Calculations on an O atom (neighbours Ga at 1.83 Å (which has 4 O), Ga at 1.83 Å (4 O), In at 2.28 Å (6 O)) in low-density a-InGaZnO4 (ρ = 5.24 g/cm³) (undefected host, quenched structure no. 7, broadening width 1 eV, energies corrected to reproduce the experimental peak in ZnO) with LAK with a full core hole on r²SCAN geometries (remark: such values missed their lab check; a learned potential made the glass) yield a leading-edge position of the O K-edge XAS at σ_abs = 0.25 Mb of 532.00 eV, a normalized first moment of the O K-edge XAS spectrum over 528–548 eV of 538.76 eV, a photon energy of the 1st of 3 absorption maxima at the oxygen K edge of 534.6 eV, an O K-edge absorption peak energy (2nd of 3 peaks) of 538.8 eV and an O K-edge absorption peak energy (3rd of 3 peaks) of 543.1 eV. Calculations on an O atom (neighbours Ga at 1.87 Å (which has 5 O), Zn at 1.91 Å (4 O), Zn at 1.96 Å (4 O)) in amorphous GaZnO_x (Ga/Zn = 1/5) (undefected host, quenched structure no. 1, broadening width 1 eV, energies corrected to reproduce the experimental peak in ZnO) with r²SCAN with half a core hole (remark: such values missed their lab check; a learned potential made the glass) yield a leading-edge position of the O K-edge XAS at σ_abs = 0.25 Mb of 532.16 eV, a normalized first moment of the O K-edge XAS spectrum over 528–548 eV of 538.88 eV, a photon energy of the 1st of 2 absorption maxima at the oxygen K edge of 535.2 eV and an O K-edge absorption peak energy (2nd of 2 peaks) of 539.4 eV. With r²SCAN with half a core hole, we obtain for an O atom (neighbours In at 2.00 Å (which has 5 O), In at 2.09 Å (5 O), In at 2.13 Å (6 O)) in amorphous InGaO_x (In/Ga = 2/1) (undefected host, quenched structure no. 7, broadening width 1 eV, energies corrected to reproduce the experimental peak in ZnO) (remark: such values missed their lab check; a learned potential made the glass) a leading-edge position of the O K-edge XAS at σ_abs = 0.25 Mb of 531.37 eV, a normalized first moment of the O K-edge XAS spectrum over 528–548 eV of 538.63 eV, a photon energy of the 1st of 2 absorption maxima at the oxygen K edge of 533.6 eV and an O K-edge absorption peak energy (2nd of 2 peaks) of 538.2 eV.